{"compound": "CdCrTe2", "space_group": "R3m", "method": "DFT-r2SCAN", "remark": "doubtful: it includes the strain energy of another functional's geometry", "enthalpy of formation [eV/atom]": -0.34}
{"compound": "double perovskite caesium silver indium bromide", "method": "DFT-PBE", "enthalpy of formation [eV/atom]": -1.25}